Calculated properties

* amorphous mixed oxide of indium, gallium and zinc in the atomic proportions 5:1:6, Ga atom (bonded to 4 O; 1.68 Å from the defect) at an O vacancy (charge 0; the missing O was bonded to 2 In and 1 Ga; nearest metals In at 1.6 Å, Ga at 1.7 Å, In at 2.4 Å, Zn at 3.3 Å and In at 3.6 Å): DFT-r2SCAN (remark: not checked against measurements; a learned potential made the glass; it may ionize in a larger cell; with the core hole its sign may differ) initial-state Ga 1s core-level binding energy shift relative to the Ga average in the defect-free film 0.37 eV, Ga 1s binding energy shift without final-state effects, relative to the same atom in the absence of the defect 0.30 eV
* Ti replacing Ni at the Σ7 (321) symmetric tilt boundary about [-111] in CsCl-type NiAl, substituting on the most open Ni site, one solute atom per 0.92 nm²: DFT-r2SCAN (remark: not checked against measurements) solute segregation energy, referenced to a substitutional site in bulk NiAl (negative values favour segregation) -1.19 eV
* Ti$_{3}$SiC$_{2}$ [No. 194], vacancy-mediated migration of Re, on Si's site, paired with a vacancy of Si: DFT-r2SCAN (remark: this method missed its lab check; diffusion in real samples may be far faster) activation energy for diffusion including the vacancy formation energy relative to bulk silicon 3.17 eV
* low-density a-InGaZnO$_{4}$ (ρ = 4.75 g/cm³), metal with the most spin at an O vacancy (charge +1): DFT-r2SCAN (remark: not checked against measurements; a learned potential made the glass; this method's Ga and In couplings were 30 to 70% too small in two measured radicals; the isotropic part lacks core polarization; such forms are almost never the stable ones; some sites may ionize in a larger cell) mean ¹¹⁵In Fermi-contact coupling over 22 sites that are In 3479 MHz, minimum isotropic ¹¹⁵In hyperfine coupling constant among 22 sites where that atom is In 1511 MHz, Fermi-contact term of the ¹¹⁵In hyperfine interaction (highest value among 22 sites where that atom is In) 6941 MHz, spread (1σ) of the ¹¹⁵In Fermi contact coupling constant over 22 sites where that is In 1563 MHz, ⟨A$_{iso}$⟩ for ¹¹⁵In over the 7 sites bonded to 3 O 4512 MHz, ⟨A$_{iso}$⟩ for ¹¹⁵In over the 13 sites bonded to 4 O 2931 MHz
* diamond cubic Si [Fd-3m], Ge on Si's site next to interstitial Cu, charge 0, spin 1/2, about C2v symmetry, nucleus: Si with 4 Si at 2.35 to 2.36 Å, 4.8 Å from the atom with the most spin, mean of 2 alike: DFT-HSE06 (remark: probably depends on the cell's size) atomic spin population (Voronoi partitioning) 0.023 electrons, s-projected spin magnetization within the atom's PAW sphere 0.006 electrons, PAW-sphere p spin population of the atom 0.006 electrons
* solid-state ZnBr$_{2}$, framework structure, space group I41/acd, 16 formula units per primitive cell: PBE0-D4//rev-vdW-DF2 (remark: the same calculation in rev-vdW-DF2 missed its lab check on differences between like compounds; melting and decomposition are ignored) log10 of the vapor pressure in Pa at 25 °C -11.4, log10 of the vapor pressure in Pa at 250 °C -0.7, log10 of the vapor pressure in Pa at 300 °C 0.5, log10 of the vapor pressure in Pa at 350 °C 1.6, temperature at which the vapour pressure of the solid reaches 1 Torr 655 K
* the reaction CH3CH2I* → C2H5* + I* on Ru(0001) precovered with 2.5 acac per nm², 1.59 nm² cell, acac: acetylacetonate: rev-vdW-DF2 (remark: this method missed its lab check on clean surfaces' barriers) intrinsic activation energy of the surface step, from the adsorbed reactant 0.41 eV, E$_{a}$ of the reverse step, with the products adsorbed apart as the reference 1.17 eV
* amorphous oxide of In and Zn in the atomic ratio 1:5, Zn atom (bonded to 4 O; 2.69 Å from the defect) at an O vacancy (charge 0; the missing O was bonded to 1 In and 3 Zn; nearest metals In at 2.1 Å, Zn at 2.2 Å, Zn at 2.5 Å, Zn at 2.7 Å and Zn at 3.1 Å): HSE06 on r2SCAN geometries (remark: such values missed their lab check; a learned potential made the glass; it may ionize in a larger cell) ⁶⁷Zn C_Q -36.9 MHz
* CH$_{2}$CH* → CH$_{2}$C* + H* step on the (001) face of Al/Cu-terminated η2-CuAl, indexed with b < c < a: harmonic transition-state theory on r2SCAN+rVV10//rev-vdW-DF2 (remark: the same calculation in rev-vdW-DF2 missed its lab check on barriers) log10 of the forward rate constant in s⁻¹ at 200 °C 0.3, log10 of the forward rate constant in s⁻¹ at 300 °C 2.6, log10 of the forward rate constant in s⁻¹ at 400 °C 4.3, log10 of the reverse rate coefficient in s⁻¹ per surface site at 300 °C, for unit coverages of the reacting species 6.7
* reaction Rh(acac)(cod)* → Rh(cyclo[CCH2CH2CHCHCH2CH2CH])(acac)* + H* on Rh(211), acac: acetylacetonate, cod: 1,5-cyclooctadiene: rev-vdW-DF2 (remark: this method missed its lab check) intrinsic activation energy of the surface step, from the adsorbed reactant 0.27 eV, apparent activation barrier, referenced to the gas-phase reactant -3.24 eV
* pristine monoclinic HfO$_{2}$(-111), one impact of a neutral 50 eV Ar atom, incident at 75° from the normal, on a line that passes 0.52 Å from O at the top and 1.84 Å from Hf 0.9 Å below the top, slab at 0 K, depths below the host's highest atom, negative above it: r2SCAN molecular dynamics (remark: one trajectory, not a mean) instantaneous separation r between the projectile and its nearest neighbour at 112.5 fs 3.27 Å
* w-AlN, Sr dopant on an Al site (Sr$_{\mathrm{Al}}$), charge +1, spin 1, about Cs symmetry, nucleus: Al with 4 N at 1.85 to 1.94 Å, 1.94 Å from the atom with the most spin, mean of 2 alike: DD-PBE0 on HSE06 geometries aluminum-27 nuclear quadrupole coupling eQV_zz/h 9.39 MHz, atomic spin population (Voronoi partitioning) -0.001 electrons
* amorphous mixed oxide of indium, gallium and zinc in the atomic proportions 5:1:3, O atom (bonded to 3 In at 2.06 to 2.13 Å), defect-free, quenched sample 6: HSE06 on r2SCAN geometries (remark: such values missed their lab check; a learned potential made the glass) oxygen-17 quadrupolar coupling C_Q 5.18 MHz
* heavily Se-doped GaAlAs$_{2}$ (P-4m2) with 1.56% substitution on the As sublattice (3.4×10²⁰ cm⁻³), ordered alloy, periodic array of neutral dopants, at the undoped r2SCAN lattice, no spin-orbit coupling: LAK on r2SCAN geometries (remark: not checked against measurements; the sampled k-points may miss some valleys) E$_{F}$ relative to the CB edge (undoped host, equal number of excess electrons, jellium countercharge) 0.313 eV
* the reaction MoCp2Cl2* + O* → Mo(cyclo[CCHCHCHCH])CpCl2* + OH* on Mo(110): harmonic transition-state theory on rev-vdW-DF2 (remark: this method missed its lab check on barriers; an adsorbate's ring lies on the surface, and has nearly left its metal; the path may rise further; the barrier may be far too high, as the path may not begin at the reactant's lowest pose; only an estimate, as no saddle converged; further bonds break past the saddle) log10 of the reverse rate coefficient in s⁻¹ per surface site at 300 °C, for unit coverages of the reacting species -18.3
* hexagonal 4H-SiC(11-20), initially bare, with F adsorbed at 7.5 per nm², reaction HF(g) → F(surface) + 1/2 H2(g), 1.07 nm² cell: r2SCAN+rVV10 (remark: this method missed its lab check on metals) mean differential reaction energy over the range from zero to this coverage -1.93 eV
* bare (-111) surface of monoclinic ZrO$_{2}$, surface Zr atom (bonded to 6 O and H; 1.1 Å below the adsorbate-free surface's top heavy atom) beside intact adsorbed SiH3(NiPr2), coverage 0.75 per nm²: r2SCAN+rVV10 smallest bond length d(Zr–O) 2.06 Å, Zr-O bond length (max) 2.26 Å, Zr–H bond length 2.18 Å
* hydroxylated (0001)-oriented α-Al$_{2}$O$_{3}$ slab with 5.1 singly coordinated and 5.1 bridging OH groups per nm², N atom (in C4H13N2Si; bonded to 2 C and Si) of the adsorbed product of the step O-H* + SiH(NMe2)3 → O-SiH(NMe2)2* + HNMe2, coverage 0.73 per nm²: HSE06 ΔSCF on r2SCAN+rVV10 geometries (remark: not checked against measurements; the product may have lower forms) ΔE$_{B}$(N 1s) relative to gas-phase 3DMAS (N bound to 2 C and Si) 0.15 eV
* bare p(2×2)-reconstructed Si$_{0.5}$Ge$_{0.5}$(100) with buckled dimers, etch step SF6(g) → 2 F (each on 1 Si) + SF4 (on 1 Ge), where the SF4 is held only through its F, with no bond from its S to the surface (SF6 breaking its S-F bond), 1.22 nm² cell: r2SCAN+rVV10 (remark: one random arrangement of the alloy) scissile F–S bond length in the transition structure 1.84 Å, lower bound on the wavenumber of the unstable (imaginary) mode at the TS 415 cm⁻¹
* gas-phase ion-pair formation e⁻ + SiMe3(NEtMe) → SiMe3⁻ + NEtMe⁺ (rearranged) + e⁻: CCSD(T)//ωB97X-D3(BJ) (remark: not checked against measurements) minimum energy thermochemically required for the reaction at 0 K 8.40 eV
* MoSi$_{2}$(110) surface step SiBr$_{3}$I(a) → SiBr$_{3}$(a) + I(a) (tetragonal phase, Mo/Si-terminated): r2SCAN+rVV10//rev-vdW-DF2 (remark: the same calculation in rev-vdW-DF2 missed its lab check; the barrier may be too low, as DFT didn't follow the whole path) intrinsic activation energy of the surface step, from the adsorbed reactant 0.30 eV, apparent activation barrier, referenced to the gas-phase reactant -2.29 eV
* amorphous In2O3, In atom (bonded to 5 O; to 6 O without the defect; 2.34 Å from the defect) at an O vacancy (charge +2; the missing O was bonded to 4 In; nearest metals In at 2.3 Å, In at 2.5 Å, In at 2.5 Å, In at 2.7 Å and In at 3.7 Å): HSE06 on r2SCAN geometries (remark: such values missed their lab check, which had only other elements; a learned potential made the glass) ¹¹⁵In quadrupole coupling C_Q (eQV_zz/h) -160 MHz
* anatase TiO2 [I41/amd], Cr on Ti's site, net spin 1 μB at charge +1 and 2 μB at charge 0: DD-r2SCAN (remark: such barriers missed their lab check, and real ones can be far lower) electron capture barrier E$_{b}$ (classical, CCD, initial charge state q = +1) 0.50 eV, Marcus barrier for electron capture in charge state +1 0.53 eV
* cubic Sc$_{2}$O$_{3}$ [No. 206], As hopping between interstitial positions, path: the lowest for long-range travel, charge -1: DFT-r2SCAN (remark: a rival form or path lies close; not checked against measurements) migration barrier at a hydrostatic volumetric strain of -1.5% 1.257 eV, migration barrier at a hydrostatic volumetric strain of +1.5% 1.122 eV, diffusion barrier with -2% equibiaxial strain applied in the (001) plane (most favourable orientation) 1.265 eV, diffusion barrier with +2% equibiaxial strain applied in the (001) plane (most favourable orientation) 0.921 eV, lowest migration barrier over all orientations with uniaxial stress along [110] giving -1% strain 1.202 eV, lowest migration barrier over all orientations with uniaxial stress along [110] giving +1% strain 1.164 eV
* wurtzite GaN, N-Al pair (N$_{\mathrm{i}}$–Al$_{\mathrm{Ga}}$), charge 0, C1 symmetry, local vibrational mode: the 2nd highest of 6, shared by the defect's Al and N: HSE06 at r2SCAN's lattice ν$_{harm}$ 816 cm⁻¹
* V_O near the a-La$_{2}$O$_{3}$/a-HfO$_{2}$ interface, 2.2 Å into the amorphous HfO2 from interface 2, at a site bonded to 4 Hf, Fermi level at the VBM of amorphous La2O3, against O2 molecules: HISS (remark: one site in one model; not checked against measurements) ΔH$_{f}$ (q = +1) 2.89 eV, ΔH$_{f}$ (q = 0) 6.67 eV, ΔH$_{f}$ (q = -1) 11.31 eV, ΔH$_{f}$ (q = -2) 15.96 eV
* the reaction TiI4* → TiI3* + I* on Al-terminated Al3Ti(110) precovered with 5.7 C2H5 per nm², 1.4 nm² cell: harmonic transition-state theory on RPBE//rev-vdW-DF2 (remark: the saddle has no imaginary mode on a rigid slab; the program warned about an electronic state; the layer rearranges into a higher form than its reference, and a lower one may exist; may be too fast, as any rise to the separated fragments isn't counted) base-10 logarithm of the reaction probability per incident gas molecule at 300 °C, if not blocked by the layer -25.1
* clean Al(111) single-crystal surface, ordered monolayer of the sulfonic acid C4H10O3S (R-SO3H → RSO3* + ½ H2, R = butyl), 3.63 molecules per nm², 1 per cell: BEEF-vdW on rev-vdW-DF2 geometries (remark: not checked against measurements; a thicker slab binds a little more weakly) per-molecule reaction energy ΔE$_{r}$ (from the uncoated surface and gaseous reactant, ΔE$_{r}$ < 0 favorable) -2.25 eV
* Au(100) + 11.9 H/nm² (adsorbed on the bare surface), removal of one surface atom as AuH(g), 1.34 nm² cell: rev-vdW-DF2//r2SCAN+rVV10 (remark: not checked against measurements; an upper bound) lowest removal energy found among the sites, with any ligands supplied by the surface 2.51 eV
* 2H-MoSe$_{2}$, Ca dopant on a Mo site (Ca$_{\mathrm{Mo}}$): r2SCAN+rVV10 calcium Bader net charge at a total defect charge of 0 1.31 e, calcium Bader net charge at a total defect charge of -1 1.29 e, calcium Bader net charge at a total defect charge of -2 1.29 e
* alpha-quartz SiO$_{2}$, Na-C pair (Na$_{\mathrm{i}}$–C$_{\mathrm{O}}$), in its lowest form at each charge: DD-r2SCAN (remark: not checked against measurements) relaxation volume (charge state -1, electron reservoir at the VBM) 26.0 Å³, Ω$_{rel}$ for q = -1 with E$_{F}$ at the conduction-band minimum 5.3 Å³, dE_f/dε_∥ ((001) biaxial strain, tension positive, charge state -1, E$_{F}$ = E$_{VBM}$) -107 meV/%, strain derivative of the defect formation energy for uniaxial stress along [100] (tensile strain positive), charge state -1, E$_{F}$ at the VBM, minimum over defect orientations -61 meV/%, strain coefficient of the formation energy (tension positive) for uniaxial loading along [100] with free lateral relaxation, most positive over orientations, charge -1, Fermi level at E$_{V}$ -24 meV/%
* amorphous mixed oxide of indium, gallium and zinc in the atomic proportions 1:4:1, O atom (neighbours Zn at 1.88 Å (which has 4 O), Ga at 1.89 Å (5 O), Zn at 1.99 Å (4 O), Ga at 2.15 Å (5 O)), defect-free, quenched sample 7, 1 eV broadening, energy scale calibrated to ZnO's measured peak: r2SCAN with half a core hole (remark: such values missed their lab check; a learned potential made the glass) rising-edge energy at 0.25 Mb in the O K-edge absorption spectrum 532.53 eV, O K-edge XAS intensity-weighted average energy (IWAE, 528–548 eV) 539.60 eV, X-ray absorption peak energy E$_{p}$ (O K edge, 1st of 4 peaks) 534.0 eV, E$_{peak}$ (O K-edge XAS, 2nd of 4 peaks) 539.1 eV, O K-edge absorption peak energy (3rd of 4 peaks) 542.9 eV, energy position of peak 4 of 4 in the O K-edge X-ray absorption near-edge structure 546.9 eV